| crystal | case | functional | net rise of the SiH3 over the first 12.41 fs [angstrom] | net rise of the SiH3 over the first 24.79 fs [angstrom] | net rise of the SiH3 over the first 40.15 fs [angstrom] | net rise of the SiH3 over the first 59.95 fs [angstrom] | net rise of the SiH3 over the first 88.55 fs [angstrom] |
|---|---|---|---|---|---|---|---|
| Si(111), with one H on each top Si atom, then modified (added H: 6.9 per nm²) | recoil ejection of SiH3 from the surface, 3.853 eV center-of-mass recoil of SiH3 along the outward normal, with its Si atom 0.68 Å below the highest atom and 1 Si-Si bond to the substrate, cell area 1.15 nm², T = 0 K, one trajectory | r2SCAN molecular dynamics | 0.58 | 1.07 | 1.55 | 2.01 | 2.50 |